Simulation summary

Within GFN1-xTB (tight binding), ordered Sn0.1Si0.4Ge0.5 (I-4m2) (+2% [001] uniaxial strain, lateral dimensions fixed) is found to have an energy relative to the unstrained cell of 3.077 meV/atom and a uniaxial stress, positive in tension of 2.038 GPa.
B6O (R-3m) (-0.8% uniaxial strain along [1-100]) was studied in GGA-PBEsol, where its energy relative to the unstrained cell equals 0.857 meV/atom and its uniaxial stress, positive in tension equals -4.474 GPa.
K2TaNbO6 (P4/mmm) (biaxially strained by +2% in the (001) plane, cell otherwise fixed) was studied in GGA-PBEsol, where its energy relative to the unstrained cell equals 14.38 meV/atom and its mean in-plane stress, positive in tension equals 9.035 GPa.
A sheet of Bi2S3 (bismuth sulfide) (biaxial in-plane strain ε = -1%) was studied in PET-OMat-S (machine-learned potential), where its energy relative to the unstrained cell equals 0.937 meV/atom and its mean in-plane stress, positive in tension equals -0.372 N/m.
Within GGA-PBE, zinc-blende aluminum phosphide (-2% (001) biaxial strain) is found to have an energy relative to the unstrained cell of 6.840 meV/atom and a mean in-plane stress, positive in tension of -2.659 GPa.
Sr2AlTaO6 (strontium aluminum tantalate) (P4/mmm) (-2% (001) biaxial strain) was studied in PET-MAD-S 1.6 (machine-learned potential), where its energy relative to the unstrained cell equals 12.09 meV/atom and its mean in-plane stress, positive in tension equals -8.420 GPa.
Pb2HfTiO6 (P4mm) (+1.5% (100) biaxial strain) was studied in MACE-MPA-0 (machine-learned potential), where its energy relative to the unstrained cell equals 3.766 meV/atom and its mean in-plane stress, positive in tension equals 2.794 GPa.
Within GGA-PBEsol, K2HfF6 (potassium hexafluorohafnate) (C2/c) (+1% (001) biaxial strain) is found to have an energy relative to the unstrained cell of 0.536 meV/atom and a mean in-plane stress, positive in tension of 0.785 GPa.
SrCdZnAs2 (P3m1) (+1% (0001) biaxial strain) was studied in SevenNet-l3i5 (machine-learned potential), where its energy relative to the unstrained cell equals 1.286 meV/atom and its mean in-plane stress, positive in tension equals 0.800 GPa.
WMoS3Se (Cm) (+1.5% biaxial strain in the (100) plane, other dimensions held) was studied in SevenNet-0+D3(BJ) (machine-learned potential), where its energy relative to the unstrained cell equals 6.454 meV/atom and its mean in-plane stress, positive in tension equals 3.753 GPa.
Within GGA-PBEsol, γ-tungsten trioxide (-1.6% (001) biaxial strain) is found to have an energy relative to the unstrained cell of 1.728 meV/atom and a mean in-plane stress, positive in tension of -1.168 GPa.
Ga2Al2As3Bi (Pm) (biaxially strained by +3% in the (001) plane, cell otherwise fixed) was studied in PET-OMat-S (machine-learned potential), where its energy relative to the unstrained cell equals 18.06 meV/atom and its mean in-plane stress, positive in tension equals 3.425 GPa.
Within PET-MAD-S 1.6 (machine-learned potential), HfCoIr2Si4 (Pm) (+1.5% (001) biaxial strain) is found to have an energy relative to the unstrained cell of 5.294 meV/atom and a mean in-plane stress, positive in tension of 3.812 GPa.
LaH2F (P6/mmm) (ε_[11-20] = +2%, uniaxial) was studied in GGA-PBEsol, where its energy relative to the unstrained cell equals 1.831 meV/atom and its uniaxial stress, positive in tension equals 1.915 GPa.
Within PET-OMat-S (machine-learned potential), CoNiO2 (R-3m) (ε_[0001] = +1.5%, uniaxial) is found to have an energy relative to the unstrained cell of 1.394 meV/atom and a uniaxial stress, positive in tension of 3.132 GPa.
ordered Ga0.875Al0.125As (Cm) (+2% (100) biaxial strain) was studied in PET-OMAD-S (machine-learned potential), where its energy relative to the unstrained cell equals 7.870 meV/atom and its mean in-plane stress, positive in tension equals 2.677 GPa.